DFT results

## AlAs [Pa-3]
PET-OMat-S (machine-learned potential) results
Vickers hardness (empirical estimate): 5.577 GPa
longitudinal speed of sound in a polycrystal: 5.383 km/s
transverse speed of sound in a polycrystal: 3.073 km/s
elastic Debye temperature: 364.9 K
measured: AlAs (F-43m): longitudinal speed of sound = 5.7 km/s (approximate, derived from GaAs/AlAs superlattice line frequencies with elastic model, along growth axis, Raman folded acoustic phonons); AlAs (sphalerite, F-43m): microindentation hardness = 500 kgf/mm², Debye temperature = 417 K

## Al2AsP [R3m, No. 160], (0001) in-plane biaxial strain of +0.5%
DFT-PBEsol results
volume: 21.8 Å³/atom

## CO5Sb2 [Imm2, No. 44], at 3 gigapascals
PBE+D3(BJ) results
longest distance from C to its first shell of neighbours: 1.283 Å
change in volume: -3.315 %

## CdPb3S6Sn2 [Cmmm, No. 65], (100) in-plane biaxial strain of -0.75%
DFT (r2SCAN) results
volume: 24.7 Å³/atom